Computed values

Task: estimate the transition-state theory on HSE06-D3(BJ)//r2SCAN+rVV10 result for the reaction O-[C3H9Si]* + Ta(NMe2)5 → O-Ta(NMe2)4* + [C3H9Si]NMe2 (Ta(NMe2)5 = pentakis(dimethylamido)tantalum) at a full inhibitor layer of (dimethylamino)trimethylsilane (bound by SiMe3(NMe2) + H* → SiC3H9* + C2H7N; 2.8 per nm²), less one molecule per cell, on a-SiO₂ (4.1 OH/nm²) (1.45 nm² cell, gas at 10 Pa) (remark: not checked against measurements; a higher saddle may lie on the way; one patch of a glass that a learned potential made; the slab has a lower form; with estimated vibrations).
Answer: log10 of the rate constant of the reaction from the adsorbed state in s⁻¹ (250 °C) -19.6

Q: What does r2SCAN-D4//ωB97X-D3(BJ) give for the gas-phase dissociative ionization e⁻ + Ge(SiMe3)Cl3 → Ge(SiMe3)Cl2⁺ + Cl + 2 e⁻ (remark: not checked against measurements)?
A: The thermochemical threshold energy at 0 K is 10.85 eV.

Task: estimate the r2SCAN+rVV10 result for a 5-layer stack of H-MoTe2 in AbA BcB AbA BcB AbA stacking (sites lettered from the bottom, anions in capitals) (remark: not checked against measurements).
Answer: mean electrostatic potential at layer 5's atoms minus layer 4's (from the bottom) 41.8 mV and electron transfer upward from layer 4 to layer 5 -1.43 ×10¹² cm⁻²

Task: estimate the r2SCAN with semicore states result for an O atom (bonded to 1 In, 1 Ga and 2 Zn at 1.91 to 2.33 Å) in amorphous oxide with a metal composition of In:Ga:Zn = 4:2:3 (defect-free, quenched sample 4) (remark: such values missed their lab check; a learned potential made the glass; the sign means little, as η is near 1).
Answer: quadrupole coupling C_Q of ¹⁷O -2.32 MHz

Q: What does harmonic transition-state theory on RPBE//rev-vdW-DF2 give for CHCHCHCH(C)O* → CHCCHCH(C)O* + H* on Mo(111)?
A: The log10 of the forward rate constant in s⁻¹ (200 °C) is 5.3, the log10 of the forward rate constant in s⁻¹ (300 °C) is 6.7, the log10 of the forward rate constant in s⁻¹ (400 °C) is 7.7 and the log10 of the backward rate constant in s⁻¹ (300 °C, per site at unit coverages) is 6.0.

Q: What does rev-vdW-DF2 give for cyclo[CCCHCHCHCH] adsorbed on Si-terminated Mo3Si(110) (remark: this method missed its lab check)?
A: The formation energy (against CH4(g) and H2(g)) is 6.59 eV.

Q: What does HSE06 on r2SCAN geometries give for an In atom (bonded to 6 O at 2.10 to 2.30 Å) in amorphous oxide with a metal composition of In:Ga:Zn = 1:1:2 (defect-free, quenched sample 1) (remark: such values missed their lab check, which had only other elements; a learned potential made the glass)?
A: The quadrupole coupling C_Q of ¹¹⁵In is 182 MHz.

Task: estimate the scalar-relativistic PBE0 result for the isolated neutral Ne–W diatomic system (lowest electronic state found, relative to the separate atoms) (remark: not checked against measurements).
Answer: interaction energy (0.6 Å apart) 586.4 eV and interaction energy (0.7 Å apart) 330.4 eV

Task: estimate the DD-RSH-CAM result for a Cᵢ center in B20 RuSi (remark: an unsure finite-size correction; a lower state may be missing; spin-orbit coupling matters here, and is left out; a charge may not be stable; this method missed its lab check).
Answer: transition level above valence band (+2/0) 0.09 eV and transition level below conduction band (+2/0) 0.37 eV

Q: What does DD-r2SCAN + one-dimensional multiphonon theory with HSE06 coupling give for Os on Si's site in beta-Si3N4 [P63/m] (net spin 2 μB at charge +2 and 1 μB at charge +1) (remark: the spin is unsure; such values missed their lab check badly, and real capture can be far faster)?
A: The direct multiphonon capture cross-section at 300 K (hole capture at charge +1) is 6.6e-20 cm².

Task: estimate the r2SCAN+rVV10 result for the reaction SiCl4(g) → SiCl3* + Cl* (dissociative adsorption; SiCl3 goes to the Ge atom and Cl to the Si atom) at neighbouring atoms of two dimers in one row (bare Si and bare Ge) on otherwise H-covered Si(001) with a (2×1) reconstruction (2.36 nm² cell).
Answer: length of the new Si-Ge bond in the product 2.37 Å and length of the new Cl-Si bond in the product 2.08 Å

Q: What does LC-ωPBE-D3(BJ)/SMD//B3LYP-D4 give for the breaking of the Si-O bond in a cluster model of SiO₂, Si(OSiH₃)₂F-OSiH₃, on reaction with HCl in the aqueous phase (3 further explicit waters, etchant at 1 mol/L, its parts already together, an alternative to the lowest path found, direct path with no adduct) (remark: this method missed its lab check)?
A: The Gibbs energy barrier at 25 °C (largest rise from the reactants or any minimum reached first) is 90.1 kJ/mol.